Calculated properties

Within DFT (r2SCAN), As at the Ge position (As$_\text{Ge}$) (next to 2 Ge, 2 Ni and 4 Pd) in Pd$_3$NiGe$_4$ (Pm) (1/16 substitution) is found to have a density of electronic states g(E) within roughly 0.4 eV on either side of the Fermi level of 0.306 states/eV per atom. SnCo$_3$Ge$_2$ (P6/mmm) was studied in hybrid DFT (HSE06), where its density of electronic states g(E) within roughly 0.4 eV on either side of the Fermi level equals 0.200 states/eV per atom. A neutral Bi-on-Au antisite (Bi$_\text{Au}$) (site 2 of 4) in Au$_8$Cu$_4$Bi (C2/m) (26-site supercell) was studied in vdW-DF-C09, where its density of electronic states g(E) within roughly 0.4 eV on either side of the Fermi level equals 0.349 states/eV per atom. Within hybrid DFT (HSE06), a neutral Mg-on-La antisite (Mg$_\text{La}$) (next to 12 La) in MgLa$_7$ (Fm$\bar{3}$m) (32-site supercell) is found to have a density of electronic states g(E) within roughly 0.4 eV on either side of the Fermi level of 1.039 states/eV per atom. Within DFT (PBEsol), Ag at the Cu position (Ag$_\text{Cu}$) in Rh$_3$Cu (I4/mmm) (1/8 substitution) is found to have a density of electronic states g(E) within roughly 0.4 eV on either side of the Fermi level of 1.216 states/eV per atom. NbW2S3Se3 (Cm) was studied in HSEsol, where its density of electronic states g(E) within roughly 0.4 eV on either side of the Fermi level equals 0.243 states/eV per atom. A neutral Mg interstitial in Sr2MgAg3Bi4 (P-4m2) (30-atom cell) was studied in r²SCAN+SOC, where its density of electronic states g(E) within roughly 0.4 eV on either side of the Fermi level equals 0.301 states/eV per atom. P substituting for Se (site 3 of 4) in TaMo3Se8 (Pmm2) (1 in 16) was studied in rev-vdW-DF2 (remark: doubtful: the cells may differ in a second way, such as a distortion that only some of them made, so their differences needn't come from the stated change), where its density of electronic states g(E) within roughly 0.4 eV on either side of the Fermi level equals 0.414 states/eV per atom. GdAgCu$_4$ (F$\bar{4}$3m) was studied in hybrid DFT (HSE06), where its density of electronic states g(E) within roughly 0.4 eV on either side of the Fermi level equals 0.371 states/eV per atom, its spin polarization P close to the Fermi level equals -13.94 % and its largest local spin magnetic moment μ$_{spin}$ equals 7.148 Bohr magnetons. Pt at the Pd position (Pt$_\text{Pd}$) in SrCa$_2$Pd$_2$ (P4/mbm) (1/12 substitution) was studied in DFT (PBEsol), where its density of electronic states g(E) within roughly 0.4 eV on either side of the Fermi level equals 0.430 states/eV per atom. Within HSEsol, Pd$_2$NiZn (P4/mmm) is found to have a density of electronic states g(E) within roughly 0.4 eV on either side of the Fermi level of 0.475 states/eV per atom. Ga at the Co position (Ga$_\text{Co}$) (site 5 of 5) in Ru$_3$Rh$_2$Co$_5$ (P3m1) (with 6.67% gallium) was studied in DFT (r2SCAN), where its density of electronic states g(E) within roughly 0.4 eV on either side of the Fermi level equals 1.059 states/eV per atom, its spin polarization P close to the Fermi level equals -13.02 %, its total spin magnetic moment of the cell equals 24.96 Bohr magnetons and its largest local spin magnetic moment μ$_{spin}$ equals 1.997 Bohr magnetons.